orthorhombic CKN (Pmmn) by r²SCAN => bulk modulus 18 GPa [experiment: CKN (NaCl type, Fm-3m): bulk modulus 14.3 GPa]